DFT results

formula  system  functional  remark  result
hydroxyl-terminated α-Al₂O₃(0001), 15.3 bridging OH per nm²  reaction O-H* + CoCp(CO)2 → O-Co(CO)2* + CpH (first ligand exchange), 1.37 nm² cell  ωB97M-V//r²SCAN+rVV10  r2SCAN+rVV10 missed its lab check on barriers; includes a rearrangement after desorption  maximum uphill energy along the full pathway through desorption, from any state to any later one 3.00 eV
AlN(10-10), with one NH2 on each top Al and one H on each top N  reaction N-H* + Ti(NMe2)4 → N-Ti(NMe2)3* + HNMe2 (first ligand exchange), 0.93 nm² cell  RPBE//r²SCAN+rVV10  r2SCAN+rVV10 missed its lab check on barriers; other bonds change too; the path ends above the lowest product, and the step's own rise may be far lower  maximum rise in energy from any state to a later one on the full reaction and desorption profile 1.95 eV
F diffusion toward the bulk at the Sc-terminated ScSi(010) surface  axes c < a < b, the most weakly bound atom of an adsorbed layer of 5.2 F atoms/nm² (3 per cell), with the others left on the surface, from its most stable site on the surface to that up to 2.15 Å deep  r²SCAN+rVV10 on rescaled rev-vdW-DF2 geometries  not checked against measurements; a lower route may have been missed; the saddle leads to a state with another adatom moved  overall electronic energy barrier (w/o ZPVE) 3.10 eV
α-cristobalite SiO2(101) with 4.9 single silanols per nm²  reaction O-SiH2I* + OH → O-SiH2(OH)* + I (ligand's substitution by a radical; following O-H* + SiH2I2 → O-SiH2I* + HI; the grafted Si is bonded to one O of the surface), 1.63 nm² cell  r²SCAN+rVV10  not checked against measurements; no saddle was found; the products apart lie too high, without the free I atom's spin-orbit coupling  maximum uphill energy along the full pathway through desorption, from any state to any later one 0.24 eV
O diffusion toward the bulk at the Si-terminated Mo₃Si(110) surface  the most weakly bound atom of an adsorbed layer of 10.3 O atoms/nm² (7 per cell), with the others left on the surface, from its most stable site on the surface to that up to 2.15 Å deep  r²SCAN+rVV10 on rescaled rev-vdW-DF2 geometries  not checked against measurements  overall electronic energy barrier (w/o ZPVE) 2.29 eV
inward diffusion of N at the Al-terminated gamma-TiAl(110) surface  indices of the four-atom cell, 1.5 N atoms/nm², from its most stable site up to 2.15 Å deep to that 2.15 to 5 Å deep  r²SCAN+rVV10 on rescaled rev-vdW-DF2 geometries  not checked against measurements; the slab may have a lower magnetic state  overall electronic energy barrier (w/o ZPVE) 2.57 eV
β-Si₃N₄(0001) terminated with 6.0 NH₂ and 6.0 NH groups per nm²  reaction N-TaCl4* + N2H4 → N-TaCl3(NHNH2)* + HCl (co-reactant's ligand exchange; following N-H* + TaCl5 → N-TaCl4* + HCl; the grafted Ta is bonded to one N of the surface; one surface proton has also moved), 1.50 nm² cell  r²SCAN+rVV10  this method missed its lab check on barriers; a higher saddle may lie on the way; other bonds change too; the path ends above the lowest product, and the step's own rise may be far lower  maximum rise in energy from any state to a later one on the full reaction and desorption profile 2.15 eV
fluorinated rutile SnO2(110), with 9.3 F per nm²  ligand transfer F* + Sn(acac)2 → acac* + SnF(acac), which hands acac to a top Sn atom (originally bonded to 5 O and 1 F), 1.29 nm² cell  RPBE//r²SCAN+rVV10  r2SCAN+rVV10 missed its lab check on barriers; a higher saddle may lie on the way; a lower path may exist; a structure isn't fully relaxed; its electronic state is in doubt; sensitive to the slab's thickness; the saddle may be that of another motion  effective activation energy Ea,eff (largest uphill climb from any state to a later one, desorption included) 4.36 eV
6-fold site of α-AlF₃(011̄2)  ligand transfer F* + BBr3 → Br* + BFBr2, which hands Br to a top Al atom (originally bonded to 6 F), 1.92 nm² cell  ωB97M-V//r²SCAN+rVV10  r2SCAN+rVV10 missed its lab check on barriers; a more strongly bound state lies off this path  effective activation energy Ea,eff (largest uphill climb from any state to a later one, desorption included) 1.05 eV
inward hopping of N at the Mo (100) facet  1.3 N atoms/nm², from its most stable site on the surface to that up to 2.15 Å deep  BEEF-vdW on rescaled rev-vdW-DF2 geometries  the same calculation in rev-vdW-DF2 missed its lab check; run without spin, though it may be magnetic  overall electronic energy barrier (w/o ZPVE) 3.87 eV
inward O diffusion step at the TiSi(210) surface terminated by Si and Ti  axes b < c < a, the most weakly bound atom of an adsorbed layer of 10.3 O atoms/nm² (10 per cell), with the others left on the surface, from its most stable site up to 2.15 Å deep to that 2.15 to 4.3 Å deep  BEEF-vdW on rescaled rev-vdW-DF2 geometries  not checked against measurements  overall electronic energy barrier (w/o ZPVE) 2.90 eV
inward diffusion of O at the W(100) surface  1.2 O atoms/nm², from its most stable site up to 2.15 Å deep to that 2.15 to 4.3 Å deep  rev-vdW-DF2  this method missed its lab check  overall electronic energy barrier (w/o ZPVE) 0.62 eV; ZPE correction to Ea 0 eV; pre-exponential factor k0 of the rate coefficient at 300 °C 3.2e+12 s⁻¹